Computed values

Q: What does DD-PBE0 + transition-state theory with r2SCAN prefactors give for (2H)_O in low-density a-InGaZnO4 (density 5.24 g/cm³) (mean over sites) (remark: a learned potential made the glass; not checked against measurements)?
A: The common logarithm of the lowest-barrier rate per second for one of two metal-bound H moving to form a hydroxyl, the other H staying on metal, q = 0, 100 °C is -8.5, the common logarithm of the lowest-barrier rate per second for one of two metal-bound H moving to form a hydroxyl, the other H staying on metal, q = 0, 250 °C is -2.3 and the common logarithm of the lowest-barrier rate per second for one of two metal-bound H moving to form a hydroxyl, the other H staying on metal, q = 0, 400 °C is 1.3.